Calculated properties

Compound & Space group & System & Theory & Remark & Result \\
\hline
fluorine substituting for oxygen in amorphous gallium zinc oxide with Ga:Zn = 2:1 & - & E$_F$ = E$_{CBM}$, μ referenced to ½F$_2$ and ½O$_2$ & DD-PBE0 & a learned potential made the glass; not checked against measurements & standard deviation of the formation energy over sites, charge state +1 0.42 eV; standard deviation of the formation energy over sites, charge state -1 0.57 eV \\
alpha-quartz SiO2 & P3221 & P on Si's site next to Zr on Si's site, charge 0, spin 1/2, about C1 symmetry, nucleus: P with 4 O at 1.58 to 1.73 Å, part of the defect and with the most spin & HSE06 & this charge is never the stable one; the isotropic part lacks core polarization & A$_{iso}$(³¹P) 3338 MHz; dipolar ³¹P hyperfine coupling T (A∥ = A$_{iso}$ + 2T) 150 MHz \\